Simulation summary

m-HfO2 (space group P21/c) with substitutional Gd at 6.25% of cation sites and F at 3.12% of anion sites, stress-free, one quasi-random Hf30Gd2O62F2 cell; LDA; average low-frequency dielectric constant at constant strain: 17.2; minimum principal value of the static relative permittivity tensor at fixed strain: 14.4; intermediate principal clamped static permittivity ε^S: 17.8; largest principal static ε_r at constant strain: 19.5
tetragonal HfO2:In,Nb (P42/nmc, 6.25% In and 6.25% Nb relative to all cations), stress-free, one quasi-random Hf28In2Nb2O64 cell; PBEsol (remark: the same calculation in r2SCAN+rVV10 missed its lab check; the tetragonal cell is distorted, and is tetragonal only on average); average low-frequency dielectric constant at constant strain: 39.1; minimum principal value of the static relative permittivity tensor at fixed strain: 19.1; intermediate principal clamped static permittivity ε^S: 44.1; largest principal static ε_r at constant strain: 54.1